{"compound": "NaLiZnP2O7", "space_group": "No. 20", "method": "r²SCAN", "mean Bader charge (Na) [e]": 0.91, "mean Bader charge (Li) [e]": 0.90, "mean Bader charge (Zn) [e]": 1.40, "mean Bader charge (P) [e]": 3.86, "mean Bader charge (O) [e]": -1.56}
{"compound": "C12H11Br2HgN3O2", "space_group": "No. 2", "method": "r2SCAN+rVV10", "mean Bader charge (Hg) [e]": 0.74, "mean Bader charge (C) [e]": 0.43, "mean Bader charge (O) [e]": -1.19, "mean Bader charge (N) [e]": -1.31, "mean Bader charge (H) [e]": 0.12, "mean Bader charge (Br) [e]": -0.41}
{"compound": "Mg(NH3)2Br2", "space_group": "No. 62", "method": "r2SCAN+rVV10", "mean Bader charge (Mg) [e]": 1.73, "mean Bader charge (N) [e]": -1.27, "mean Bader charge (H) [e]": 0.41, "mean Bader charge (Br) [e]": -0.83}
{"compound": "RbTl2ZnCl5", "space_group": "No. 140", "method": "r2SCAN+rVV10", "mean Bader charge (Rb) [e]": 0.88, "mean Bader charge (Tl) [e]": 0.75, "mean Bader charge (Zn) [e]": 1.16, "mean Bader charge (Cl) [e]": -0.71}
{"compound": "CrHf3S6", "space_group": "No. 148", "method": "r²SCAN", "mean Bader charge (Cr) [e]": 1.18, "mean Bader charge (Hf) [e]": 2.08, "mean Bader charge (S) [e]": -1.23}
{"compound": "K3Bi2NpTe6", "space_group": "C2/m", "method": "r2SCAN+rVV10", "mean Bader charge (K) [e]": 0.79, "mean Bader charge (Bi) [e]": 0.90, "mean Bader charge (Np) [e]": 1.69, "mean Bader charge (Te) [e]": -0.98}
{"compound": "BaScAu", "space_group": "No. 129", "method": "r²SCAN", "mean Bader charge (Ba) [e]": 1.01, "mean Bader charge (Sc) [e]": 1.45, "mean Bader charge (Au) [e]": -2.46}
{"compound": "C14H14Cl2N2O4Pt", "space_group": "No. 15", "method": "r2SCAN+rVV10", "mean Bader charge (N) [e]": -1.25, "mean Bader charge (H) [e]": 0.11, "mean Bader charge (Pt) [e]": 0.72, "mean Bader charge (C) [e]": 0.44, "mean Bader charge (O) [e]": -1.19, "mean Bader charge (Cl) [e]": -0.55}